DFT results

transition-state theory on r²SCAN+rVV10 predicts that a single Bi adatom at a B step (with a triangular microfacet) of Cu(111) (remark: this method missed its lab check on barriers) has a hop frequency per pathway for crossing the descending step at 25 °C of 11 s⁻¹, a hop frequency per pathway for crossing the descending step at 100 °C of 1600 s⁻¹, a hop frequency per pathway for crossing the descending step at 250 °C of 460000 s⁻¹ and a hop frequency per pathway for crossing the descending step at 400 °C of 1.1e+07 s⁻¹.
r²SCAN ΔSCF on r²SCAN+rVV10 geometries predicts that an Al atom (in C4H10AlO; bonded to O and C, and to 3 N of the surface) of the adsorbed product of the step AlMe2(OiPr) → AlMe(OiPr)* + Me* on bare (0001) β-Si3N4 (coverage 0.67 per nm²) (remark: its lab check passed, but had no case like this; the surface is metastable, as it has a lower form; its calibration, in a metal, may not carry over; the product may have lower forms) has a BE(Al 2p3/2) relative to E_vac of the surface prior to adsorption (single-line experimental calibration) of 79.90 eV.
RPBE on r²SCAN geometries predicts that Ca migration by the vacancy mechanism in Ta2AlC in P63/mmc (starting from Ca on Al's site and a vacancy of Al, whose lowest pair has Ca moved to Ta's site) (remark: the same calculation in r2SCAN missed its lab check; an upper bound) has an activation energy of diffusion at a fixed vacancy concentration of 0.77 eV.
r²SCAN+rVV10 gives a single Mn adatom at a B step (with a triangular microfacet) of Ir(111) (remark: this method missed its lab check on barriers) a migration barrier on the upper terrace, by hopping of 0.183 eV, a hop barrier for an adatom attached at the step's foot, moving along the step of 0.386 eV, a step-descent barrier by hopping, from the upper step edge of 0.442 eV, an Ehrlich–Schwoebel barrier for hopping (step-descent saddle energy minus terrace saddle energy) of 0.323 eV, an activation energy for step descent via the exchange mechanism, starting at the upper edge of 0.961 eV and an ES barrier for descent by exchange, E_saddle(step) − E_saddle(terrace) of 0.842 eV.
hybrid DFT (HSE06) predicts that V_Si near the pseudomorphic Ge/Si(001) interface (7.5 Å into the Si from interface 1, at a site bonded to 4 Si) (remark: one site in one model) has a net spin moment, q = 0 of 0.00 μB and a shortest distance between Si atoms on opposite sides of the vacancy, charge state 0 of 2.94 angstrom.
r²SCAN+rVV10 gives the reconstructed C54 TiSi2(001) slab with 7.7 O per nm² adsorbed (1.57 nm² cell) (remark: a rebuilt layer, which a real surface needn't reach; from a provisional projection) a mean ICOHP of the intact back bonds to Si, Ti before the modification (surface Si bonded to 1 O of the added atoms) of -3.07 eV and a mean ICOHP of the intact back bonds to Si, Ti after the modification (surface Si bonded to 1 O of the added atoms) of -2.26 eV.
r²SCAN ΔSCF on r²SCAN+rVV10 geometries predicts that a surface Ga atom (bonded to 3 O, and to N of the adsorbate; 1.1 Å below the adsorbate-free surface's top heavy atom) beside the adsorbed product of the step O-Hf(NEtMe)3* + H2O → O-Hf(NEtMe)2(OH)* + HNEtMe (earlier: Hf(NEtMe)4 binds at O-H and loses NEtMe as HNEtMe) on amorphous InGaZnO4 with 6.9 OH groups/nm² (coverage 0.86 per nm²) (remark: its lab check passed, but had no case like this; one small patch, and a learned potential made the glass; the surface is metastable, as it has a lower form; the product may have lower forms) has a Ga 2p3/2 chemical shift referenced to the substrate's own Ga 2p3/2 line of 0.19 eV, an initial-state component of the Ga 2p3/2 binding energy shift with respect to the substrate line of 0.03 eV and a relaxation contribution to the Ga 2p3/2 chemical shift with respect to the substrate peak of 0.16 eV.
DFT (PBEsol) gives the band of the rock of CH2 bonded to C and O (mixed with the bend of OH bonded to C and Hf; skeletal bend at OH bonded to C and Hf; the 3rd highest in wavenumber of 3 such; one mode per cell) at the reacting site after the step O-HfCl3* + glycol → O-HfCl2(OCH2CH2OH)* + HCl (earlier: HfCl4 binds at O-H and loses Cl as HCl) on SiO2(101) (α-cristobalite, 4.9 single silanols/nm²) (1.6 nm² cell) (remark: such values missed their lab check in r2SCAN+rVV10; another conformer than in r2SCAN+rVV10; the product may have lower forms) a band position (harmonic approximation) of 570 cm⁻¹.
r²SCAN on HSE06 geometries gives the N(C)–V(C) center in cubic C in Fd-3m, No. 227 (charge 0, spin 1/2, about Cs symmetry, nucleus: C with 3 C at 1.49 to 1.51 Å, 2.68 Å from the atom with the most spin) (remark: may be spin-contaminated; in a test radical the isotropic part was over 25% off the all-electron value) an isotropic ¹³C hyperfine coupling constant of -214 MHz and a b(¹³C) (where A∥ = a + 2b) of -55.6 MHz.
DFT (r2SCAN) gives the Ta(Zr)–Y(Zr) center in monoclinic ZrO2 in P2_1/c, No. 14 (in its lowest form at each charge) (remark: not checked against measurements) a charge-state -1 relaxation volume, Fermi level pinned to the valence band edge of 4.3 Å^3 and a defect relaxation volume in charge state -1 at EF = E_CBM of 4.2 Å^3.
r²SCAN on HSE06 geometries predicts that the In(Ga)–V(Ga) center in wurtzite GaN in P6_3mc, No. 186 (charge -2, spin 1/2, about Cs symmetry, nucleus: Ga with 4 N at 1.94 to 1.95 Å, 4.4 Å from the atom with the most spin, mean of 2 alike) has a ⁶⁹Ga nuclear quadrupole coupling eQV_zz/h of 2.62 MHz and a site spin magnetisation (Voronoi-cell integration) of 0.001 electrons.
r²SCAN on PBEsol geometries gives randomly distributed substitutional Rh on Al sites in cubic ScAl3 in Pm-3m, No. 221 (2.9 per 100 lattice sites, or 4% of the Al sites) an electronic density of states at the Fermi energy, N(EF) of 0.33 states/(eV atom).
PBEsol ΔSCF on r²SCAN+rVV10 geometries predicts that a Cl atom (bonded to Hf of the surface; accepting an H bond from N, accepting an H bond from O) of reacted HCl (split into Cl (on Hf) and H (on O)) on HfO2(001) (monoclinic, aminated, 3.8 bridging NH2 + 3.8 bridging OH per nm²) (coverage 0.95 per nm²) (remark: not checked against measurements; the surface is metastable, as it has a lower form; other products may be lower) has a Cl 2p3/2 binding energy shift relative to Cl bonded to H in gas-phase HCl of -5.04 eV.
PBEsol ΔSCF on r²SCAN+rVV10 geometries gives a surface O atom (bonded to H and Si, and to B of the adsorbate; donating an H bond to O; level with the adsorbate-free surface's top heavy atom) beside intact adsorbed BMe3 on OH- and H-passivated Si(100)-2×1 (one of each per dimer, OH lining one side of the row and H the other) (coverage 0.85 per nm²) (remark: its lab check passed, but had no case like this; the surface is metastable, as it has a lower form) a BE(O 1s) relative to E_vac of the surface prior to adsorption (single-line experimental calibration) of 537.11 eV.
r²SCAN+rVV10 with HSE06 band edges predicts that Nb(As) in alpha-As2Te3 (on the 4i site with 6 Te neighbours at a mean 2.87 Å, in the growth that favours it most, with chemical potentials relative to the elements of -1.89 eV for Nb and -0.01 eV for As) (remark: not converged with the cell's size; not checked against measurements) has a formation energy at the VBM for charge state 0 of 1.36 eV, a formation energy at the VBM for charge state -1 of 1.98 eV and a formation energy at the VBM for charge state -2 of 2.56 eV.
r²SCAN ΔSCF on r²SCAN+rVV10 geometries gives a C atom (in a molecule with no bond to the surface; bonded to H and 2 N; C-N 1.33 to 1.34 Å) of intact adsorbed 1,2,4-triazole on hydroxylated α-Al2O3(0001) surface with 15.3 bridging OH groups per nm² (coverage 0.73 per nm²) (remark: not checked against measurements) a core-level C 1s binding-energy shift (relative to C bonded to H and 2 N in gaseous triazole, 1.32 and 1.34 Å from its heavy neighbours) of -1.49 eV, an initial-state part of the C 1s shift (relative to C bonded to H and 2 N in gaseous triazole, 1.32 and 1.34 Å from its heavy neighbours) of -0.58 eV and a final-state (screening) part of the C 1s shift (relative to C bonded to H and 2 N in gaseous triazole, 1.32 and 1.34 Å from its heavy neighbours) of -0.91 eV.